First-principles data

With r2SCAN meta-GGA, we obtain for the (001) surface of Zr3CoGe2 (Pnma) (15.6 Å film) a density of electronic states g(E) within roughly 0.2 eV on either side of the Fermi level of 0.731 states/eV per atom.
With DFT (PBEsol), we obtain for the Ti6C3O2 (110) surface (No. 12) (13.0 Å thick) a density of electronic states g(E) within roughly 0.2 eV on either side of the Fermi level of 0.467 states/eV per atom.
Calculations on the Au5Zn2Al2 (001) surface (No. 12) (5.2 Å thick) with DFT (PBEsol) yield a density of electronic states g(E) within roughly 0.2 eV on either side of the Fermi level of 0.284 states/eV per atom.
With HSE06 hybrid DFT, we obtain for a (100) thin film of YHfSb (~8 Å thick, indexed on the ordered crystal's axes, outermost Y replaced by Gd) a density of electronic states g(E) within roughly 0.2 eV on either side of the Fermi level of 0.508 states/eV per atom, a spin polarisation in the vicinity of the Fermi level of 16.94 % and a largest single-site spin moment (m_max) of 7.415 Bohr magnetons.